DFT results

Q: What does PET-OMAD-S (machine-learned potential) give for ordered Mg0.5Zn0.5O (P3m1) (+3% [11-20] uniaxial strain, lateral dimensions fixed)?
A: The strain energy E_s is 6.236 meV per atom and the stress along the uniaxial loading direction (positive for tension) is 5.559 GPa.

Task: estimate the r2SCAN result for B6Bi3PSb2 (P3m1) (uniaxial [1-100] strain of +0.8%).
Answer: strain energy E_s 0.598 meV per atom and stress along the uniaxial loading direction (positive for tension) 1.442 GPa

Q: What does rVV10 give for C7H5P (Pc) (uniaxial [010] strain of +0.5%)?
A: The strain energy E_s is 0.009 meV per atom and the stress along the uniaxial loading direction (positive for tension) is 0.033 GPa.

Task: estimate the Vashishta (force field) result for beta-cristobalite silica (I-42d) (+4.5% [100]/[001] shear strain).
Answer: strain energy E_s 1.786 meV per atom and τ_shear 0.886 GPa